{"formula": "NaSrP", "sg": "P-62m, #189", "xc": "r2SCAN+rVV10 and r2SCAN", "wavenumber of the most intense infrared band [cm⁻¹]": 198, "integrated IR intensity (strongest peak) [km/mol]": 397, "total IR intensity [km/mol]": 1215, "highest LO frequency of the IR-active modes [cm⁻¹]": 291}
{"formula": "InS", "sg": "Pnnm, #58", "xc": "r²SCAN", "pressure derivative of the highest mode frequency [cm-1/GPa]": 0.0, "mode Grüneisen parameter γ(ω_max)": 0.00, "minimum mode Grüneisen parameter γ_min (ω ≥ 50 cm-1)": -0.8, "elastic bulk modulus [GPa]": 20}
{"formula": "β-Sr2SiO4", "xc": "r²SCAN", "hole polaron coupling constant α": 7.5, "Fröhlich coupling constant α_e": 2.7}
{"formula": "3R-MoSe2", "sg": "R3m", "xc": "r²SCAN", "hole polaron coupling constant α": 0.031, "Fröhlich coupling constant α_e": 0.026}
{"formula": "Sr2YGaS5", "sg": "Cmc21, #36", "case": "at 300 kelvin", "xc": "r²SCAN", "median mean free path of heat-carrying phonons [nm]": 22, "κ-weighted median phonon speed [km/s]": 2.3, "median lifetime of heat-carrying phonons [ps]": 8.9}
{"formula": "PtSe4", "sg": "P21/c", "xc": "r2SCAN + SOC", "remark": "The undoped crystal's own electrons and holes change the coefficient by 10 μV/K or more up to 10²¹ per cm³ at 300 K, up to 10²¹ at 600 K and up to 10²¹ at 900 K, and the second set's often at heavier doping and lower temperature too. Those values, of which some even have their sign reversed, hang on the overlap, and on giving electrons and holes the same relaxation time. r2SCAN can close a real gap. HSE06 gives these bands no gap", "lowest principal conductivity over scattering time at 300 K without doping [×10¹⁸ per Ω m s]": 33, "lowest principal conductivity over scattering time at 600 K without doping [×10¹⁸ per Ω m s]": 34, "lowest principal conductivity over scattering time at 900 K without doping [×10¹⁸ per Ω m s]": 35}
{"formula": "Ag2AsPS4", "sg": "P1, #1", "xc": "r2SCAN+rVV10", "lattice vibrational free energy at 50 K [meV/atom]": 36, "lattice vibrational free energy at 100 K [meV/atom]": 31, "lattice vibrational free energy at 200 K [meV/atom]": 9, "lattice vibrational free energy at 298 K [meV/atom]": -22, "lattice vibrational free energy at 600 K [meV/atom]": -158, "lattice vibrational free energy at 1000 K [meV/atom]": -398}
{"formula": "C10H8CdN6S2", "sg": "Cmce, #64", "xc": "r2SCAN+rVV10", "highest phonon frequency ω_max [cm⁻¹]": 3211, "phonon band center [cm⁻¹]": 971, "Debye characteristic temperature from the first moment of the phonon spectrum [K]": 1862, "max. phononic bandgap width [cm⁻¹]": 1061, "E_ZPE [meV/atom]": 180.5, "isochoric specific heat capacity (298 K) [J g⁻¹ K⁻¹]": 0.778}